Within r2SCAN, CoIr2 (#194) is found to have a modulus of rigidity (G) of 189 GPa and an elastic modulus of 472 GPa. Within r2SCAN+rVV10, ZnSnBiSb (#160) is found to have a modulus of rigidity (G) of 18 GPa and an elastic modulus of 48 GPa. Within r2SCAN+rVV10, LiMg4InO6 (#129) is found to have a modulus of rigidity (G) of 115 GPa and an elastic modulus of 277 GPa. Within r2SCAN, CoNiSb (#216) is found to have a modulus of rigidity (G) of 40 GPa and an elastic modulus of 108 GPa. YBi7S12 (P21/m) was studied in r2SCAN+rVV10, where its modulus of rigidity (G) equals 22 GPa and its elastic modulus equals 56 GPa. Within r2SCAN, CoRuAlSi (#4) is found to have a modulus of rigidity (G) of 101 GPa and an elastic modulus of 259 GPa. Within r2SCAN, ScFe4Co3 (#123) is found to have a modulus of rigidity (G) of 100 GPa and an elastic modulus of 247 GPa. Zn2GeS4 (I-42m) was studied in r2SCAN, where its modulus of rigidity (G) equals 27 GPa and its elastic modulus equals 69 GPa. Within r2SCAN+rVV10, CsHfZrTi4GaSi9Te2 (#25) is found to have a modulus of rigidity (G) of 75 GPa and an elastic modulus of 178 GPa. Within r2SCAN, TaNbSi (#127) is found to have a modulus of rigidity (G) of 116 GPa and an elastic modulus of 295 GPa. Within r2SCAN, BaBiO3 (#2) is found to have a modulus of rigidity (G) of 41 GPa and an elastic modulus of 105 GPa. NaSi3BO8 (#2) was studied in r2SCAN+rVV10, where its modulus of rigidity (G) equals 51 GPa and its elastic modulus equals 126 GPa. Na2BaHgTe2 (P-3m1) was studied in r2SCAN+rVV10, where its modulus of rigidity (G) equals 16 GPa and its elastic modulus equals 40 GPa. Mg4GeS2 (Fd-3m) was studied in r2SCAN, where its modulus of rigidity (G) equals 17 GPa and its elastic modulus equals 45 GPa. Within r2SCAN, Mg5PdCd4Si10P20 (#82) is found to have a modulus of rigidity (G) of 39 GPa and an elastic modulus of 101 GPa. Within r2SCAN, Ca2Mo3O8 (#186) is found to have a modulus of rigidity (G) of 45 GPa and an elastic modulus of 123 GPa. Within r2SCAN, NiTa24S49 (#8) is found to have a modulus of rigidity (G) of 23 GPa and an elastic modulus of 58 GPa. FeV2N3 (#187) was studied in r2SCAN, where its modulus of rigidity (G) equals 202 GPa and its elastic modulus equals 485 GPa. CsSc12Si2Te12 (#10) was studied in r2SCAN+rVV10, where its modulus of rigidity (G) equals 23 GPa and its elastic modulus equals 58 GPa. HfOS (#129) was studied in r2SCAN, where its modulus of rigidity (G) equals 98 GPa and its elastic modulus equals 251 GPa. Within PBEsol, KSc5Ir4Au2 (#123) is found to have a modulus of rigidity (G) of 48 GPa and an elastic modulus of 127 GPa. Within r2SCAN+rVV10, NaHf4AlSb2N2 (#194) is found to have a modulus of rigidity (G) of 49 GPa and an elastic modulus of 128 GPa. Within r2SCAN, TiNb3O4 (#139) is found to have a modulus of rigidity (G) of 152 GPa and an elastic modulus of 379 GPa. GdHf6NbO16 (P1) was studied in r2SCAN, where its modulus of rigidity (G) equals 75 GPa and its elastic modulus equals 195 GPa.